Simulation summary

Within HSEsol, Ba₂(SO₄)₂·H₂O (#144) is found to have a net magnetic moment μ of 0.00 Bohr magnetons per atom.

Within r2SCAN+U, Ba₆Mo₅O₂₃B (#2) is found to have a modulus of rigidity of 22 GPa and a Young modulus of 58 GPa.

CuGe10MoTe8Se4 (P3m1) was studied in r2SCAN+rVV10 (remark: the magnetic order is undecided), where its largest atomic magnetic moment equals 2.18 μ_B, its magnetic polarization J equals 0.00 T and its energetic preference for ferromagnetism over the lowest-lying alternative ordering equals -1 meV per magnetic atom.

TiMo2 (P-3m1) was studied in r2SCAN meta-GGA, where its net magnetic moment μ equals 0.00 Bohr magnetons per atom.

BeIr₃FeMg (#156) was studied in r2SCAN meta-GGA, where its bulk modulus equals 222 GPa.

Within r2SCAN meta-GGA, RaAl3Si (P4/nmm) is found to have a bulk modulus of 55 GPa.

Interstitial H in MgBeSi2N4 (Pc) was studied in r2SCAN meta-GGA (remark: in a cell of 32 atoms), where its single-atom hydrogen binding energy in the host equals -2.80 eV and its relaxation volume Ω_rel of an interstitial hydrogen atom equals 7.5 Å3.

the (301) Ir₂Te₃Se₃ surface (#31) was studied in r2SCAN+rVV10, where its γ_surf equals 0.76 J m⁻².

Within r2SCANh, EuAg7ZnIn7Te12Se4 (P1) is found to have a mean atomic volume of 32.4 Å³ per atom.

Sr3CrO5 (P4/ncc) was studied in r2SCAN+U, where its E_f equals -2.84 eV/atom.

Cd₇Hg₇GdLiTe₈Se₈ (#1) was studied in r2SCAN+rVV10, where its mean atomic volume equals 31.5 Å³ per atom.

Within HSE06 hybrid DFT, Mo₃Y₂Sr₃O₆N₆ (#206) is found to have a calculated electronic band gap of 3.52 eV.

the (331) Ru₂ScSb surface (#225) was studied in r2SCAN+rVV10, where its γ_surf equals 2.39 J m⁻².

Within HSE06 hybrid DFT, MoTi₈Hf₂₃O₆₄ (#8) is found to have a calculated electronic band gap of 2.94 eV.

CdPbI₄ (#88) (ion: Mn2+) was studied in r2SCAN+U, scaled to measurement, where its E_em(Mn²⁺) from r²SCAN+U equals 2.19 eV.

Within r2SCAN meta-GGA, Ga₃Ni₈LiO₁₆ (#5) is found to have a mean atomic volume of 9.7 Å³ per atom.

Within r2SCAN meta-GGA, Hf2VCrC3 (Cm) is found to have a modulus of rigidity of 147 GPa and a Young modulus of 355 GPa.

Within HSE06 hybrid DFT, TlDyS2 (R-3m) (remark: 4f moments left out) is found to have a net magnetic moment μ of 0.00 Bohr magnetons per atom.

Within HSE06 hybrid DFT, Sn₂PBr (#166) is found to have a calculated electronic band gap of 0.00 eV.

The (113) surface of LiPt8Cu15 (Fmmm) was studied in r2SCAN meta-GGA (remark: on the LiPt4Cu7 side of (113), with the saddle 0.02 eV below the gas), where its H₂O dissociation barrier starting from the gas-phase molecule at the r2SCAN level equals 0.00 eV.

OsRu₃La₂ (#166) was studied in r2SCAN meta-GGA, where its crystal density equals 11.21 g/cm^3, its E_hull (compound itself excluded from the hull) equals 38 meV per atom, its cohesive energy (E_coh) equals 5.94 eV/atom and its density of states at the Fermi energy equals 0.72 per eV per atom.

AlAsS (Pbam) was studied in HSE06 hybrid DFT, where its calculated lowest direct bandgap equals 2.34 eV.

Al₇OsRu₅ (#107) was studied in r2SCAN meta-GGA, where its mean formation energy of a set of vacancies equals 1.73 eV.

Within r2SCAN+rVV10, Ba₃SrO₈ (#65) is found to have a bulk modulus of 84 GPa.